Calculated properties

| Formula | Space group | Case | Functional | Formation energy [eV/atom] |
|---|---|---|---|---|
| CuZrNb2S6 | P63/mcm | no spin | r2SCAN+rVV10 | -1.24 |
| lanthanum sulfide iodide | Cmcm | - | PBE | -1.92 |
| LaNb2Ga4 | I4/mmm | no spin | r2SCAN | -0.48 |
| TlTaCl6 | P312 | - | PBE | -1.35 |
| BaLuCuSe3 | Cmcm | - | HSEsol | -1.81 |
| AgBiMn2O6 | Imma | - | PBE | -1.21 |
| ThRu3Si2 | P6/mmm | - | r2SCAN | -0.77 |
| Pr2CuScO6 | P21/c | - | r2SCAN | -2.94 |
| Ni6SiSe2 | I4mm | - | r2SCAN | -0.32 |
| Mg3TeSe2 | Imm2 | - | HSEsol | -1.27 |
| YNi8 | I4/mmm | - | PBE | -0.03 |
| uranium nitride bromide | Cmme | - | r2SCAN+rVV10 | -1.84 |
| Sr3BiO3Br3 | P31m | - | HSEsol | -2.04 |
| Y7Rh3 | P63mc | - | r2SCAN | -0.60 |
| Ca4SiSBr2 | Cccm | - | r2SCAN+rVV10 | -1.67 |
| HgHCl | P4/nmm | - | rev-vdW-DF2 | -0.30 |
| InMoF6 | Imma | - | PBEsol | -2.31 |
| WNBr3 | P-1 | - | r2SCAN+rVV10 | -0.57 |
| beryllium silicon nitride | P-3m1 | - | r2SCAN+rVV10 | -1.25 |
| Zn2VN3 | Cmc21 | - | r2SCAN+rVV10 | -0.64 |
| Li5NiOF5 | P4/mmm | - | r2SCAN | -2.79 |
| Cs2Zn3Se4 | Ibam | - | r2SCAN+rVV10 | -1.11 |
| SrCeSc2O6 | Pmc21 | - | r2SCAN | -3.64 |
| Cs3CrCl5 | I4/mcm | - | PBE | -1.65 |